Compound & Space group & Functional & Result \\
\hline
Au6 Cu1 Zn2 & #12 & r²SCAN & electron occupation of the 3d subshell per copper atom 9.8; occupied Cu 3d band center relative to the Fermi level -2.56 eV; electron occupation of the 5d subshell per gold atom 9.8; occupied Au 5d band center relative to the Fermi level -4.78 eV; electron occupation of the 3d subshell per zinc atom 10; occupied Zn 3d band center relative to the Fermi level -7.77 eV \\
Hf4GaC2Te & P-6m2 & r²SCAN & occupied C 2p band center relative to the Fermi level -3.69 eV; electron occupation of the 5s subshell per tellurium atom 1.6; occupied Te 5s band center relative to the Fermi level -12.79 eV; electron occupation of the 5p subshell per tellurium atom 4.3; occupied Te 5p band center relative to the Fermi level -4.47 eV \\
SmPd2Al3 & P6/mmm & r²SCAN & first-neighbor distance r(Pd–Al) 2.62 Å; first-neighbor distance r(Sm–Pd) 3.12 Å \\
Fe1 Mg30 O32 Sn1 & #123 & r2SCAN+U & electron occupation of the 3d subshell per iron atom 6.2; Fe 3d-band center vs. VBM (occupied states) -4.36 eV; electron occupation of the 5s subshell per tin atom 1.7; Sn 5s-band center vs. VBM (occupied states) -4.84 eV; electron occupation of the 5p subshell per tin atom 1.1; Sn 5p-band center vs. VBM (occupied states) -6.83 eV \\